Hf2ZrS2Se4, freestanding sheet
functional: r²SCAN
theoretical max. energy gap near EF: 0.950 eV
theoretical energy gap between occupied and unoccupied states: 0.950 eV